* H-terminated Si(001)-(2×1), band of the wag of SiH2 bonded to two Si (2 modes per cell) at the reacting site before the step H* + H* → H2(g) (with one atom from each of two neighbouring top atoms that aren't dimerised (SiH-H and SiH-H); each site atom also has an outer H), cell area 2.4 nm²: DFT-PBEsol (remark: not checked against measurements; rough, from few k-points) sum of the two in-plane components of the infrared intensity per cell 1600 km/mol
* amorphous SiO2 with 4.1 OH per nm², band of the O-H stretch of hydrogen-bonded OH bonded to Si (the higher in wavenumber of 2 such; one mode per cell) at the reacting site before the step O-SiHCl2* + H2O → O-SiHCl(OH)* + HCl (earlier: SiHCl3 binds at O-H and loses Cl as HCl), 1.5 nm² cell: DFT-PBEsol (remark: not checked against measurements; one small patch, and a learned potential made the glass; rough, from few k-points) sum of the two in-plane components of the infrared intensity per cell 820 km/mol